| Compound | System | Theory | Remark | C_Q(¹⁷O) [MHz] |
|---|---|---|---|---|
| amorphous InGaZnO4 | O atom (bonded to 1 In and 2 Ga; 3.37 Å from the defect) at an O vacancy holding one H (charge -1; as H on metal; the missing O was bonded to 3 In and 1 Zn; nearest metals Zn at 1.6 Å, In at 1.9 Å, In at 2.4 Å, In at 2.4 Å and Ga at 3.5 Å) | HSE06 on r2SCAN geometries | such values missed their lab check; a learned potential made the glass; metals trap two of the electrons, and in HSE06 such forms are almost never as stable as charge +1 | 5.62 |
| amorphous In-Ga-Zn-O (In:Ga:Zn = 2:1:1) | O atom (bonded to 2 In and 1 Ga at 1.91 to 2.14 Å), defect-free quenched configuration #3 | LAK on r2SCAN geometries | such values missed their lab check; a learned potential made the glass | 5.86 |